| Compound | Case | Method | Remark | Result |
|---|---|---|---|---|
| Rh(CH2CHCHCH2)Cp adsorbed on Rh(111) precovered with 1.9 (Cp) per nm² | 1.57 nm² cell | r2SCAN+rVV10//rev-vdW-DF2 | the same calculation in rev-vdW-DF2 missed its lab check on clean surfaces; the slab's lower magnetic state isn't used | formation energy (against Rh(CH2CHCHCH2)Cp(g)) -2.05 eV; change in adsorption energy from the clean surface (positive if weaker) 1.24 eV |
| CH2OH on ruthenium(0001) with a chd precoverage of 1.9 per nm² | 1.59 nm² cell, chd: 1,3-cyclohexadiene | rev-vdW-DF2 | this method missed its lab check on clean surfaces | formation energy (against CH4(g), H2O(g) and H2(g)) 0.95 eV |
| cyclo[CCHCHCHCH] adsorbed on Al-terminated RuAl(100) precovered with 3.7 I per nm² | supercell area of 1.07 nm² | rev-vdW-DF2 | this method missed its lab check on clean surfaces | formation energy (against CH4(g) and H2(g)) 5.60 eV; change in adsorption energy from the clean surface (positive if weaker) 0.28 eV |
| CH3CH2O adsorbed on Ir(111) precovered with 1.9 (EtCp) per nm² | 1.61 nm² cell | rev-vdW-DF2 | this method missed its lab check on clean surfaces | formation energy (against CH4(g), H2O(g) and H2(g)) 1.52 eV |